formula  space group  system  theory  result
ScHfGa$_6$  No. 123  neutral vacant Sc site (Vac$_{Sc}$), 32-atom cell  PBEsol  near-Fermi-level density of states (DOS, window half-width ≈ 0.4 eV) 0.353 states/eV per atom
Ti$_2$ZrNi$_4$Si$_4$  No. 71  -  HSE06  E$_{form}$ -0.89 eV atom⁻¹